Within r²SCAN, CaBe2N2 (calcium beryllium nitride) (I4/mcm, no. 140) (nonmagnetic calculation) is found to have a mass density of 2.68 g cm⁻³ and an atomization energy per atom of 5.10 eV per atom.
Within r2SCAN+rVV10, HgCd3Te4 (I-42m) is found to have a formation enthalpy of -0.42 eV per atom.
Within r2SCAN+rVV10, Pd9Se (palladium selenide) (P4/nmm, no. 129) is found to have a calculated band gap of 0.00 eV.
Within r2SCAN+rVV10, a neutral Te vacancy in Mg2Zn3As2Te2 (P-421m) is found to have a vacancy-induced change in total magnetic moment of 0.00 μ_B.
Within r²SCAN, the (112) surface of Ag2BeSnS4 (I-42m) (remark: may be polar) is found to have a surface energy γ of 0.48 J/m^2.
Measurements on CdCl2 (R-3m) find a density of 4.08 g/cm³ and a cohesive energy of 2.57 eV per atom (heats of formation). Within r²SCAN, CdCl2 (cadmium chloride) (P4_2/mnm, no. 136) is found to have a mass density of 3.99 g cm⁻³, an energy above the convex hull of competing phases of 23 meV atom⁻¹ and an atomization energy per atom of 2.58 eV per atom.
Within r2SCAN+rVV10, intermetallic Ba5NiBi2 (Pnnm, no. 58) is found to have a V/N of 41.6 Å^3/atom.
LiZn2AlO4 (lithium zinc aluminum oxide) (Pmn2_1, no. 31) was studied in r2SCAN+rVV10, where its V/N equals 10.8 Å^3/atom.
Within r²SCAN, the (012) facet of Ni4GaGe3 (nickel gallium germanide) (P2_1/m, no. 11) (slab: large) is found to have a hydrogen adsorption energy calculated with the r²SCAN functional of -0.18 eV, a r²SCAN adsorption energy of CO of -1.35 eV and an atomic hydrogen adsorption energy minus CO adsorption energy from the r²SCAN meta-GGA of 1.17 eV.
Cd2CoMnSi2O10 (P-1, no. 2) was studied in r²SCAN, where its total magnetic moment per atom equals 0.00 μB/atom.
CsYAl2Sb2Te2 (P-3m1, no. 164) was studied in r2SCAN+rVV10, where its V/N equals 34.2 Å^3/atom.
Within HSE06, Lu2CrO6 (lutetium chromium oxide) (Pc, no. 7) is found to have a calculated band gap of 3.16 eV.